Calculated properties

DFT-PBE predicts that a neutral hafnium monovacancy (site 1 of 2) in ordered Hf₀.₅Zr₀.₂₅Ti₀.₂₅O₂ in Pmm2 (24-atom cell, from the pure elements) has an E_form of 17.7 eV.
SevenNet-l3i5 (machine-learned potential) predicts that a neutral oxygen monovacancy in TiSiO₄ in F4̄3m (24-atom cell, from the pure elements) has an E_form of 5.8 eV.
DFT-PBE predicts that a neutral H interstitial in K6Si2O7 in P21/c (30-atom cell, from the pure elements) has an E_form of 2.1 eV.
DFT (LDA) predicts that a neutral silicon monovacancy (site 3 of 5) in ordered WGe₀.₂₅Si₁.₇₅ in Amm2 (24-atom cell, from the pure elements) (remark: doubtful: it includes the strain energy of another functional's geometry) has an E_form of 2.7 eV.
SevenNet-l3i5 (machine-learned potential) predicts that a neutral O vacancy (6-fold site) in NaLiAl2O4 in C2/m (32-atom cell, from the pure elements) has an E_form of 7.4 eV.
PET-MAD-S 1.6 (machine-learned potential) predicts that a neutral arsenic monovacancy (next to 3 Al and 1 Ga) in GaAlNAs in P3m1 (32-atom cell, from the pure elements) has an E_form of 1.5 eV.
PET-MAD-S 1.6 (machine-learned potential) gives a neutral W vacancy in WNb2 in P-3m1 (under +1% of biaxial strain in the (0001) plane ({111} on the underlying cubic axes), 27-atom cell, W-rich) an E_form of 3.2 eV.
MACE-MPA-0 (machine-learned potential) predicts that a neutral zinc monovacancy in CdZnSnO₄ in Imma (28-atom cell, from the pure elements) has an E_form of 4.7 eV.
DFT-PBEsol predicts that a neutral Ga interstitial in InGaAl4As6 in P2 (24-atom cell, from the pure elements) (remark: doubtful) has an E_form of 2.5 eV.
DFT (LDA) gives a neutral germanium-on-bismuth antisite defect (site 1 of 2) in a sheet of GeBi₂Te₄ (28-atom cell, from the pure elements) (remark: doubtful: it includes the strain energy of another functional's geometry) an E_form of 0.4 eV.
r2SCAN+rVV10 predicts that a neutral S vacancy (site 1 of 4) in W3MoS4Te4 in Pm (24-atom cell, from the pure elements) (remark: doubtful: it includes the strain energy of another functional's geometry) has an E_form of 2.4 eV.
DFT-PBEsol gives neutral interstitial carbon in NiAl₂ in I4/mmm (27-atom cell, Ni-rich) an E_form of 3.4 eV.
PBE+D3(BJ) gives a neutral tellurium monovacancy in antifluorite Rb₂Te (24-atom cell, Te-rich) an E_form of 3.6 eV.
PW91 gives a neutral germanium self-interstitial in Mg₂TiGeO₆ in R3 (40-atom cell, from the pure elements) (remark: doubtful: it includes the strain energy of another functional's geometry) an E_form of 5.9 eV.
vdW-DF-cx gives a neutral tungsten monovacancy (4-fold site) in ordered Cd₀.₅Zn₀.₅WO₄ in P2 (24-atom cell, from the pure elements) (remark: doubtful: it includes the strain energy of another functional's geometry) an E_form of 12.0 eV.
DFT-PBE gives a neutral silicon monovacancy (site 1 of 3) in ordered LuSi₂Ta₀.₅Nb₀.₅O₈ in P4̄m2 (24-atom cell, from the pure elements) an E_form of 10.4 eV.